First-principles data

When tetragonal HfZr3O8 (#115) (+6.75% shear, axes [001] and [110]) is calculated with PBE0@PBE, the computed band gap Eg is 6.9 eV.
When MnFe4Co3 (Cmm2) (+0.75% biaxial strain in the (001) plane) is calculated with DFT-PBE, the maximum first-shell Fe–neighbour separation r_max is 2.477 Å and the strain component in the direction normal to (001) is -0.532 %.
We ran PET-OMat-S (machine-learned potential) on tetragonal TiCrC2 (#123) and found that its lowest Γ-point phonon frequency excluding acoustic modes (imaginary reported as negative) is 188.1 cm-1.
When Ti3CrMo2N6 (P-6) (+0.75% biaxial strain in the (0001) plane) is calculated with DFT-PBEsol, the net spin moment is 0.0 μB per atom.